Simulation summary

## orthorhombic Tm2Cu2Pb (Cmmm)
r2SCAN meta-GGA results
cell volume per atom: 20.8 A^3/atom

## orthorhombic Cu2SiTe3 (Imm2)
r2SCAN+rVV10 results
net magnetic moment μ: 0.00 μB per atom